Computed values

crystal	system	measured	method	remark	result
P4/mmm FePd(100) on Pnma SrTa2O6(100)	-	-	r2SCAN+rVV10 with HSE06 band edges	this method failed a lab check: a barrier's change between two metals on one substrate	electron barrier 0.29 eV; hole barrier 4.51 eV
crystalline Ag/ZrO2, interfacial oxygen 7 nm⁻²	-	-	r2SCAN with HSE06 band edges	a learned potential made the glass; doubtful	hole barrier 1.487 eV
ZrVSi contact to 3C-SiC(110)	-	-	r2SCAN with HSE06 band edges	this method failed its lab check	electron barrier 0.63 eV; hole barrier 1.59 eV
largely disordered BeTa on amorphous HfSiO4 with 2 O/nm² between them	-	-	DFT (r2SCAN)	a learned potential made the glass	work function of the parted electrode 4.158 eV; unrelaxed work of separation 2.594 J/m²
InGaO3(0001)/ZrSiO4(100) interface	-	-	r2SCAN+rVV10 with HSE06 band edges	-	valence offset (film less substrate) -0.34 eV; conduction offset (film less substrate) -3.53 eV
Ba0.8Ga0.2O0.8N0.2/3C-SiC insulator-semiconductor interface	-	-	r2SCAN with hybrid band edges	a learned potential made the glass; this method failed its lab check	electron barrier 0.769 eV; hole barrier -0.463 eV
Cu3Sn(001)/MgBe2N2(10-11) junction	-	-	r2SCAN+rVV10	-	shortest distance across 2.32 Å; interface dipole 1.55 eV
Cd contact to Ga2AsP(001)	-	-	r2SCAN with HSE06 band edges	this method failed a lab check: a barrier's change between two contacts on one III–V crystal; this method failed a lab check: a barrier's change between two nitrides or other such compounds on Si or Ge	electron barrier 1.43 eV; hole barrier 0.38 eV
Si(111)/MoSi2(110) heterointerface with Al atoms occupying Si sites	at a coverage of 1.95 × 10¹⁴ atoms cm⁻²	-	DFT (r2SCAN)	the contact is strongly strained; an idealized interface; this method failed its lab check	energy relative to the main interface site (in place of Si, in the interior of MoSi2) 0.17 eV
Ga0.25Al0.75P/AlP heterojunction (substrate: Al0.625Ga0.375P(110))	-	-	HSE06 + spin-orbit coupling	-	electron barrier from the first layer into the second -0.148 eV; hole barrier from the first layer into the second 0.145 eV; theoretical first layer's gap 2.234 eV; theoretical second layer's gap 2.232 eV
NiAs2 on ZnO(0001)	-	-	r2SCAN with HSE06 band edges	this method failed its lab check	electron barrier -0.09 eV; hole barrier 2.59 eV
P42/n Zr3Ge(110) on Pnma GdScO3(100)	-	-	r2SCAN+rVV10	this method failed a lab check: work of separation	work of separation 2.37 J/m²
Rh2P(111)/NiAs(10-11) junction	-	-	r2SCAN+rVV10	-	work of separation 2.71 J/m²; shortest distance across 2.20 Å; contact potential 0.02 eV
Cl as an interstitial at the interface of HfSi2(010) on Si(001)	1.69×10¹⁴ per cm²	-	DFT (r2SCAN)	another sort of site lies lower; the contact is strongly strained; a lone dopant may differ; an idealized interface; this method failed its lab check	segregation energy (from the interior of Si) -2.69 eV; segregation energy (from the interior of HfSi2) -1.60 eV; partition energy (inside HfSi2 less inside Si) -1.09 eV
Al0.8Er0.2O1.5/4H-SiC insulator-semiconductor interface	-	-	r2SCAN with hybrid band edges	a learned potential made the glass; 4f levels left out	hole barrier 2.636 eV
BiOI/HfNCl heterobilayer	-	-	r2SCAN+rVV10	-	binding energy 11.86 meV/Å²; spacing 3.56 Å; interface dipole 0.042 eV
ZrH2(101) on a Ba4As2O(101) substrate	-	-	r2SCAN+rVV10 with HSE06 band edges	this method failed a lab check: a barrier's change between two metals on one substrate	electron barrier -0.07 eV; hole barrier 1.20 eV
VZn3 contact to AlGaSb2(001)	-	-	DFT (r2SCAN)	-	interface energy 0.84 J/m²
PbHfO3/PbSn0.75Zr0.25O3 heterojunction (substrate: PrScO3(001))	-	-	a dielectric-dependent hybrid + spin-orbit coupling	this method failed a lab check: barrier for electrons	electron barrier from the first layer into the second -0.370 eV
TiSi2(021) (Cmcm) on a La2SiO5(100) substrate	-	-	r2SCAN+rVV10 with HSE06 band edges	this method failed a lab check: a barrier's change between two metals on one substrate	electron barrier 2.15 eV; hole barrier 4.09 eV
ZrN(100)/PbSe(100) junction	-	-	r2SCAN+rVV10	this method failed a lab check: work of separation	work of separation 0.96 J/m²
La0.9Mg0.1O1.45/4H-SiC insulator-semiconductor interface	-	-	dielectric-dependent PBE0	a learned potential made the glass	theoretical insulator gap 5.160 eV
Ag(001)/SrF2(111) interface	-	-	r2SCAN+rVV10	-	spacing 2.61 Å
Mo3Si contact to AlP(110)	-	-	DFT (r2SCAN)	-	interface energy 1.55 J/m²
P213 CoSi(110) on P63/mmc Ti3Al(10-10)	-	-	r2SCAN+rVV10	-	work of separation 3.98 J/m²; shortest distance across 2.36 Å; contact potential 1.52 eV
Si(001)/WSi2(110) heterointerface with N atoms occupying Si sites	at a coverage of 1.12 × 10¹⁴ atoms cm⁻²	-	hybrid DFT (HSE06)	another sort of site lies lower; an idealized interface; the same calculation in r2SCAN failed its lab check	energy relative to the main interface site (in place of Si, in the third atomic layer of Si) 0.13 eV; energy relative to the main interface site (as an interstitial, in the interface) -1.00 eV; energy relative to the main interface site (in place of Si, in the first atomic layer of Si) 0.00 eV; energy relative to the main interface site (in place of Si, in the interior of WSi2) 3.43 eV
In0.25Ga0.75As0.1875Sb0.8125/GaSb heterojunction (substrate: GaSb(001))	-	-	HSE06 + spin-orbit coupling	-	electron barrier from the first layer into the second 0.293 eV; hole barrier from the first layer into the second -0.039 eV; theoretical first layer's gap 0.335 eV; theoretical second layer's gap 0.589 eV
Pm-3m SrTiO3(110) on Pm-3m TlBr(110)	-	-	r2SCAN+rVV10	-	work of separation 0.86 J/m²; shortest distance across 2.76 Å; interface dipole 0.22 eV
P42/nmc ZrO2(001) on I-42d SiO2(110)	-	-	r2SCAN+rVV10	-	shortest distance across 1.64 Å; interface dipole -1.08 eV
Hf(0001) on CaF2(111) (fluorite structure)	-	-	r2SCAN+rVV10 with HSE06 band edges	-	electron barrier 2.79 eV
Si(110)/Ge(110) interface, fit 3	-	the interface of Ge with Si: valence band offset 0.78 eV (in size, unstrained, derived from SiGe alloy core levels assumed as reference, spatially resolved EELS)	r2SCAN+rVV10 with dielectric-dependent hybrid r2SCAN band edges	-	valence offset (film less substrate) -0.88 eV
TaNi2Ga contact to AlGaAs2(110)	-	-	DFT (r2SCAN)	-	interface energy 0.87 J/m²